{"formula": "RhCo (110)", "sg": "I4₁/amd", "case": "6.4 Å film", "xc": "PBEsol", "vacuum work function [eV]": 4.6}
{"formula": "VCo₂Ga₃ (110)", "sg": "P4/mmm", "case": "7.9 Å film", "xc": "SOGGA", "vacuum work function [eV]": 4.6}
{"formula": "Pd₃Au₄ (010)", "sg": "Immm", "case": "3.9 Å film", "xc": "optB88-vdW", "vacuum work function [eV]": 5.6}
{"formula": "ZrCoSi", "sg": "P21/m", "case": "(010) surface, 5.7 Å film", "xc": "r2SCAN", "vacuum work function [eV]": 4.2}
{"formula": "Ta₈Nb (110)", "sg": "I4/mmm", "case": "7.0 Å film", "xc": "PBEsol", "vacuum work function [eV]": 4.9}
{"formula": "Pd₄AgSn (100)", "sg": "C2/m", "case": "8.4 Å film", "xc": "HSE06", "vacuum work function [eV]": 4.4}
{"formula": "ScMoC₂ (112̄0)", "sg": "P6₃/mmc", "case": "7.8 Å film", "xc": "PBEsol", "vacuum work function [eV]": 3.7}
{"formula": "Ca₂GaAl₂ (010)", "sg": "C2/m", "case": "6.7 Å film", "xc": "HSE06", "vacuum work function [eV]": 3.4}
{"formula": "Ni₅Cu (112̄0)", "sg": "P6̄m2", "case": "6.1 Å film", "xc": "r2SCAN", "vacuum work function [eV]": 4.5}
{"formula": "Y2TeS", "sg": "R3m", "case": "(11-20) surface, 7.9 Å film", "xc": "r2SCAN", "vacuum work function [eV]": 3.2}
{"formula": "ErAgTe₂ (100)", "sg": "P4̄2₁m", "case": "3.5 Å film", "xc": "PBEsol+U+SOC", "vacuum work function [eV]": 5.0}
{"formula": "Ga3NPSb", "sg": "Imm2", "case": "(100) surface, 7.3 Å film", "xc": "PBEsol", "vacuum work function [eV]": 4.4}
{"formula": "Au₆Ag₂Zn₃ (100)", "sg": "C2/m", "case": "9.2 Å film", "xc": "r2SCAN", "vacuum work function [eV]": 4.6}
{"formula": "CaIr₂RhAl₄ (101̄0)", "sg": "R3̄m", "case": "3.6 Å film", "xc": "r2SCAN", "vacuum work function [eV]": 3.9}
{"formula": "Fe₃Ga₂ (101̄1)", "sg": "R3̄m", "case": "6.7 Å film", "xc": "HSE06", "vacuum work function [eV]": 4.2}
{"formula": "TaWS2Se2", "case": "As substituting for Se (next to 1 Ta and 2 W) in a sheet, 1 in 12", "xc": "HSE06", "remark": "doubtful", "vacuum work function [eV]": 5.9}
{"formula": "Au2CuIn", "sg": "I4/mmm", "case": "(100) surface, 8.3 Å film", "xc": "LDA", "remark": "doubtful", "vacuum work function [eV]": 4.5}
{"formula": "Ta₄Mo (100)", "sg": "I4/m", "case": "7.3 Å film", "xc": "r2SCAN", "vacuum work function [eV]": 4.0}
{"formula": "CaZn₃Ge₂ (110)", "sg": "C2/m", "case": "7.8 Å film", "xc": "r2SCAN", "vacuum work function [eV]": 3.2}
{"formula": "La₃Ni₄Ga₂ (010)", "sg": "C2/m", "case": "8.4 Å film", "xc": "HSE06", "vacuum work function [eV]": 3.2}
{"formula": "TaW₂SnS₈", "case": "chlorine substituting for sulfur (next to 3 W) in a sheet, 1 in 32", "xc": "r2SCAN+SOC", "remark": "doubtful", "vacuum work function [eV]": 5.9}
{"formula": "Pb₃SnSe₄ (010)", "sg": "C2/m", "case": "6.4 Å film", "xc": "r2SCAN", "vacuum work function [eV]": 3.9}
{"formula": "Sr₂Ag₃In₆ (101̄0)", "sg": "P6̄2m", "case": "7.3 Å film", "xc": "r2SCAN", "vacuum work function [eV]": 3.3}
{"formula": "Rh₂CoSn (100)", "sg": "I4/mmm", "case": "4.0 Å film", "xc": "MS1", "vacuum work function [eV]": 4.6}